{"compound": "Ge3Si3N8", "space_group": "No. 146", "method": "GGA-PBE", "unit cell dimension a [Å]": 9.439, "c-axis lattice parameter [Å]": 5.797}
{"compound": "WMoGe2Si2", "space_group": "No. 99", "method": "LDA", "theoretical E_gap [eV]": 0.0}
{"compound": "TiNbSi4", "space_group": "F222", "method": "GGA-PBEsol", "unit cell dimension a [Å]": 4.783, "unit cell dimension b [Å]": 8.258, "c-axis lattice parameter [Å]": 8.567}
{"compound": "HgZn5S3Se3", "space_group": "No. 156", "system": "aluminum replacing zinc (Al_Zn) (site 1 of 5), 1 out of 15", "method": "GGA-PBEsol", "unit cell dimension a [Å]": 3.954, "c-axis lattice parameter [Å]": 19.58, "average of the 4 shortest interatomic distances from the doping site [Å]": 2.420, "volume change per atom [%]": 1.279}